Computed values

Compound, Space group, Theory, Result
GaMnSe₄Tl₂, I4̄, r2SCAN+rVV10 shifted to the HSE06 gap, refractive index at long wavelengths 3.52; electronic permittivity 12.4; refractive index at 589 nm 3.00; birefringence at long wavelengths 0.783; birefringence at 589 nm 0.315; onset of direct absorption at 1 per μm 0.80 eV
Ge₃PtY₃, C2/m, r²SCAN, "electrons per atom (filled shells, Ge 4p) 3.0; band centre from the Fermi level (filled shells, Ge 4p) -2.92 eV"